Calculated properties

According to ωB97X-D3(BJ), gaseous W(NH3) (name: amminetungsten) has a W Hirshfeld charge of -0.28 e, a Hirshfeld charge on the NH3 ligand of 0.28 e, a Hirshfeld ρs(W) of 3.91 and a spin population on the ammine ligand from Hirshfeld analysis of 0.09.

At the PBEsol + Boltzmann transport level, L12 ScGa3 (space group Pm-3m) (remark: the same calculation in r2SCAN missed its lab check) shows a resistivity due to electron-phonon scattering at 295 K of 11.8 uOhm cm, a resistivity due to electron-phonon scattering at 373 K of 15.1 uOhm cm and a resistivity due to electron-phonon scattering at 673 K of 26.8 uOhm cm.

At the ωB97M-V/SMD//B3LYP-D4 level, the Hf-N bond-breaking reaction in wet etching of an oxidized hafnium nitride surface (modeled as the cluster Hf(OH)3-NHHf(OH)3) by aqueous HF (3 further explicit waters, etchant at 1 mol/L, a path on which the metal first binds the new group) (remark: this method missed its lab check; no saddle was found, so a constrained structure stands in for it; includes the metal's uptake of water; the metal may hold too few waters; forms with a further bridge, which can be much lower, were left out) shows a ΔE(TS2, Hf–N cleavage) relative to separated reactants of -211.8 kJ/mol.

At the LAK on r2SCAN geometries level, an O atom (bonded to 1 In and 2 Zn at 1.90 to 2.06 Å) in amorphous InGaZnO_x (In/Ga/Zn molar ratio 2/1/2) (defect-free, quenched sample 4) (remark: such values missed their lab check; a learned potential made the glass) shows a ¹⁷O quadrupolar coupling constant C_Q of 3.61 MHz.

At the HSE06//r2SCAN+rVV10 level, the removal of one surface atom as SiF(g) on 4H-SiC(0001), with one H on each top Si atom, after replacing 3.1 H per nm² by F (0.98 nm² cell) (remark: not checked against measurements; an upper bound; on the hexagonally stacked one of this polytype's two terraces) shows a removal energy of the most easily removed site found, with surface species providing any ligands of 9.60 eV.

According to PBE0-D3(BJ)//ωB97X-D3(BJ), the appearance of I⁺ from gaseous YI2 under electron impact (co-products: YI + 2 e⁻) (remark: not checked against measurements; includes a large, rough spin-orbit shift) has a thermochemical threshold Eth(0 K) of 14.15 eV.

At the transition-state theory on optB88-vdW//r2SCAN+rVV10 level, the reaction HfCpCl3 → Hf(C5H5)Cl2* + Cl* (HfCpCl3 = trichloro(cyclopentadienyl)hafnium) at a full inhibitor layer of butanethiol (bound by BuSH → C4H9S* + ½ H2; 6.1 per nm²) on bare Cu(111) (1.48 nm² cell, gas at 10 Pa) (remark: not checked against measurements; a surface atom is drawn up, over an unknown barrier; from a constrained structure, not a true saddle; its electronic state is in doubt; with estimated vibrations) shows a log10[k(250 °C)/s⁻¹] for the adsorbed precursor state reacting of -20.9.

According to r2SCAN+rVV10, the etch step (*Ge)(*GeH)2GeH + HF(g) + H2O(g) → (*Ge)(*GeH)GeHF + *GeH2 + H2O(g) (HF breaking the Ge-Ge chain bond, with H2O as the proton's relay) on Ge(110), with one H on each top Ge atom (1.36 nm² cell) has a bond length d_Ge–F in the product for the bond formed in the reaction of 1.78 Å and a bond length d_Ge–H in the product for the bond formed in the reaction of 1.53 Å.

At the ωB97M-V//ωB97X-D3(BJ) level, the gas-phase dissociation i-C3F7⁺ → C3F6 + F⁺ (parent molecule: heptafluoroisopropyl radical) (remark: not checked against measurements) shows a ΔE of dissociation at 0 K of 10.34 eV.

According to B2GP-PLYP-D3(BJ)//ωB97X-D3(BJ), the gas-phase ion-pair formation e⁻ + Ru(allyl)Cl(CO)3 → Ru(allyl)(CO)3⁺ + Cl⁻ + e⁻ (remark: not checked against measurements) has a thermochemical threshold Eth(0 K) of 6.81 eV.

According to HSE06-D3(BJ)//r2SCAN+rVV10, the reaction GeCl4(g) + H* → GeCl3* + HCl(g) (exchange with a surface group; the two bonds swap partners) at a surface Si atom on Si(001)-2x1:H (2.36 nm² cell) (remark: not checked against measurements) has a forward reaction barrier from the adsorbed state of 1.64 eV, an ETS relative to separated reactants of 1.16 eV, a backward barrier from the adsorbed products of 1.85 eV and an overall energy barrier including desorption (largest rise from any state to a later one) of 1.64 eV.

According to HSE06, polar orthorhombic (Pca21) HfO2 with Mg on 3.12% of the cation sites and compensating vacancies on 1.56% of the O sites (stress-free, one quasi-random Hf31MgO63 cell, single domain, axis 1 the long one and 3 along the polarization as counted from fluorite) (remark: not checked against measurements) has a stiffness coefficient C11 of 361 GPa, a stiffness coefficient C22 of 407 GPa, a stiffness coefficient C33 of 408 GPa, a stiffness coefficient C23 of 129 GPa, a stiffness coefficient C13 of 102 GPa and a stiffness coefficient C12 of 135 GPa.

According to RPBE//rev-vdW-DF2, HCN* ⟶ CH* + N* at the Si-terminated (011) facet of IrSi (lattice constants b < a < c) (remark: a much lower path may exist) has an activation barrier relative to the adsorbed reactant of 2.45 eV and a transition-state energy referenced to the vapor-phase reactant of 1.77 eV.

At the PBEsol level, wurtzite ZnO with Mg on 50% of the cation sites ((0001) film at +3% biaxial strain, one quasi-random Zn24Mg24O48 cell, uniform polarization reversal through the layered hexagonal structure) shows a spontaneous polarization Ps (half the switched charge along c) of 64.3 μC/cm².

At the PBE0-D3(BJ)//ωB97X-D3(BJ) level, the gas-phase dissociative electron attachment e⁻ + SnMeI2 → SnMeI + I⁻ (remark: not checked against measurements) shows a thermochemical threshold Eth(0 K) of -1.41 eV.

At the transition-state theory on r2SCAN+rVV10 level, the reaction Hacac → acac* + H* (by O-H scission; Hacac = acetylacetone (enol)) on amorphous Al2O3 with 7.2 OH/nm² (1.11 nm² cell, gas at 10 Pa) (remark: this method missed its lab check on sticking probabilities; a lower path may exist; one patch of a glass that a learned potential made; the slab has a lower form; with estimated vibrations) shows a log₁₀ of the Arrhenius prefactor for the surface reaction starting from the adsorbed state, in s⁻¹, at 250 °C of 13.1 and a log10[k(250 °C)/s⁻¹] for the adsorbed precursor state reacting of 3.3.

According to BEEF-vdW on rescaled rev-vdW-DF2 geometries, F adsorbed on Rh(111) (1.8 F atoms/nm², most stable site) (remark: the same calculation in rev-vdW-DF2 missed its lab check on pure metals) has an adsorption energy (F taken from gaseous HF minus ½ H2, negative if exothermic) of 0.07 eV.

At the r²SCAN level, indium phosphide (space group F-43m) (under a constant hydrostatic tension of 2 GPa, in tension along [100], other stresses relaxed, stress and strain counted from the hydrostatic state) shows a [010] lateral strain at a longitudinal tensile strain of 1% of -0.3 %, a [010] lateral strain at a longitudinal tensile strain of 2.5% of -0.8 %, a [010] lateral strain at a longitudinal tensile strain of 5% of -1.5 %, a [010] lateral strain at a longitudinal tensile strain of 7.5% of -2.2 %, a [010] lateral strain at a longitudinal tensile strain of 10% of -2.8 % and a [010] lateral strain at a longitudinal tensile strain of 12.5% of -3.3 %.

According to rev-vdW-DF2, the reaction Mo(NH3)F2* → MoF2* + NH3* on Mo/N-terminated β-Mo2N(001) has a Mo-N separation at the saddle point for the dissociating bond of 2.68 Å, a ν_imag of the transition state (magnitude, slab frozen) of 56 cm⁻¹, a transition-state net Bader charge of the adsorbate of -0.39 e and a ZPE correction to the forward barrier of -0.02 eV.

At the rev-vdW-DF2 level, the ligand-dissociation step Ir(cyclo[CH2CHCHCHCHCH])* ⟶ Ir* + cyclo[CH2CHCHCHCHCH]* at the Ir(211) surface (remark: a lower path, on which other bonds change too, may exist) shows an Ir-C separation at the saddle point for the dissociating bond of 2.53 Å, a ν_imag of the transition state (magnitude, slab frozen) of 152 cm⁻¹, a transition-state net Bader charge of the adsorbate of -0.20 e and a ZPE correction to the forward barrier of -0.06 eV.

At the r2SCAN+rVV10 level, one He atom in non-crystalline SiCN hydrogenated to 21 at.% H (cell formula Si46N32C26H28) (at one cell's lowest site, centred 2.52 Å from the nearest atom of the undisturbed glass, closest contact He to H 2.52 Å, at rest) (remark: the glass is a bond-switching model) shows a highest harmonic eigenfrequency of the guest with the glass immobilised of 180 cm⁻¹ and a harmonic vibrational frequency of the guest's 2nd highest mode with the glass atoms frozen of 70 cm⁻¹.

At the HSE06 ΔSCF level, a Hf atom (bonded to 7 O at 1.98 to 2.21 Å; 5.9 Å into the amorphous HfO2 from the interface) in a stack of HfO2 on InAs(001) (In-term.) (remark: atoms' shifts narrowly missed their lab check; one small model of the interface; the frozen core made Hf's shifts 21% too large in test molecules) shows a hafnium 4f binding energy minus its average over the interior of the amorphous HfO2 layer of 0.01 eV.

According to optB88-vdW//rev-vdW-DF2, CH3C(C)O on Si-terminated MnP-type RhSi(011), axes b < a < c (remark: the same calculation in rev-vdW-DF2 missed its lab check) has a formation energy referenced to gas-phase CH4, H2O and H2 of 3.06 eV.

At the PBE0-D3(BJ)//ωB97X-D3(BJ) level, the gas-phase ion-pair formation e⁻ + TaF → Ta⁺ + F⁻ + e⁻ (remark: not checked against measurements; an atom's spin-orbit lowering may be too small) shows a thermochemical threshold Eth(0 K) of 10.05 eV.

At the optB88-vdW//rev-vdW-DF2 level, CCHCHCHC_ads on ruthenium (10-11) (remark: the same calculation in rev-vdW-DF2 missed its lab check) shows an energy of formation from CH4(g) and H2(g) of 3.76 eV.

According to r²SCAN, silver substituting for gallium in IGZO (space group P2/m) (with its cations ordered, net spin 1 μB at charge -1 and 0 μB at charge -2) (remark: one charge would lose its carrier to a band) has a mass-weighted atomic displacement between the relaxed -1 and -2 charge states of 3.42 amu^½ Å and a max. atomic displacement, -1/-2 of 0.35 Å.

According to rev-vdW-DF2, Ni(tmeda)Cl adsorbed on Si-terminated NiSi2(111) (tmeda: tetramethylethylenediamine) (remark: this method missed its lab check) has a reaction energy of formation from solid nickel and the gases CH4, NH3, HCl and H2 of 3.04 eV.

At the r2SCAN with semicore states level, a Zn atom (bonded to 4 O at 1.93 to 2.00 Å) in amorphous InGaZnO_x (In/Ga/Zn molar ratio 3/1/2) (defect-free, quenched sample 5) (remark: such values missed their lab check; a learned potential made the glass) shows a C_Q(⁶⁷Zn) of 16.4 MHz.

According to harmonic transition-state theory on optB88-vdW//rev-vdW-DF2, the reaction Al(C2H5)* → Al* + C2H5* on Al/Sc-terminated Al3Sc(111) precovered with 13.8 Al per nm² (1.16 nm² cell) (remark: the same calculation in rev-vdW-DF2 missed its lab check on clean surfaces' barriers; the saddle has no imaginary mode on a rigid slab) has a lg(k_fwd/s⁻¹) at 200 °C of 4.5, a lg(k_fwd/s⁻¹) at 300 °C of 5.8, a lg(k_fwd/s⁻¹) at 400 °C of 6.8 and a base-10 logarithm of the per-site reverse rate constant in s⁻¹ at 300 °C and unit coverages of 8.8.

According to RPBE, an AsGaIn≡As• centre near the interface of Al2O3 on As-terminated In0.5Ga0.5As(001) (1.3 Å into the In0.5Ga0.5As from interface 1, the upper As-terminated (001) face of In0.5Ga0.5As against Al2O3, total charge 0, reaction: As-H → bare As + H in a nearby bond) (remark: one path at one site in one model; the bonds that change differ from those named; a higher saddle may be missing; not checked against measurements) has an activation barrier in the forward direction of 0.96 eV and a back-reaction barrier, Eb,rev of 0.62 eV.

At the ωB97M-V//ωB97X-D3(BJ) level, the gas-phase insertion BBr3 + SiCl2 → BBr2SiBrCl2 (remark: this method missed its lab check on activation energies) shows an enthalpy barrier at 298 K with respect to the free reactants on the singlet potential energy surface of -2.2 kJ/mol.

At the LDA on r2SCAN+rVV10 geometries level, a wurtzite-phase AlN(0001) layer between two rhodium (110) contacts held at the same potential (8 cation planes thick, fcc Rh strained to fit the film, abrupt single-domain model) (remark: the same calculation in r2SCAN+rVV10 missed its lab check; includes any change in the interface's bonding) shows a ΔφBn on switching P from pointing toward the electrode to pointing away from it of 0.95 eV.